First-principles data

amorphous SiO2 surface with an OH density of 4.1 nm⁻², Hf(NO3)4 adsorbed on a full inhibitor layer of bis(dimethylamino)dimethylsilane (bound by SiMe2(NMe2)2 + H* → SiC4H12N* + C2H7N; 2.1 per nm²), less one molecule per cell,, cell footprint 1.45 nm²; transition-state theory on r2SCAN+rVV10 (remark: not checked against measurements; one patch of a glass that a learned potential made; the reference layer relaxed to a lower form; the slab has a lower form; with estimated vibrations); Arrhenius parameter E_a of molecular desorption at 250 °C 0.79 eV; log10 of the pre-exponential for desorption of the adsorbed molecule without reaction, in s⁻¹, at 250 °C 17.7; log10(k_des/s⁻¹) for molecular desorption at 150 °C 8.2; log10(k_des/s⁻¹) for molecular desorption at 250 °C 10.0; log10(k_des/s⁻¹) for molecular desorption at 350 °C 11.2